Ga2TeSe in P4mm by PBEsol -> atomic volume 22.8 Å³/atom
Au3Pd2In in P-6m2 by PET-OMat-S (machine-learned potential) -> atomic volume 17.8 Å³/atom
H2GaCl5 in P1 by PET-OMAD-S+D3(BJ) (machine-learned potential) -> atomic volume 21.6 Å³/atom
ScLaCS in R3m by HSE12s -> atomic volume 19.1 Å³/atom